Within r2SCAN+rVV10, an F atom (bonded to Mo, and to Ti of the surface; one of 2 alike) of intact adsorbed MoF6 on clean (101)-oriented anatase-type TiO2 surface (at a coverage of 0.86/nm²) (remark: at best metastable, as a reacted form is lower) is found to have a length of the F–Mo bond of 2.01 Å, an adsorbate–substrate bond distance d(F–Ti) of 2.06 Å and a vertical distance above the highest heavy atom of the adsorbate-free surface of 1.2 Å.